compound  space group  method  remark  enthalpy of formation [eV atom⁻¹]
TaZrGe2O8  Pmm2  MACE-MPA-0 (machine-learned potential)  doubtful: it includes the strain energy of another functional's geometry  -2.33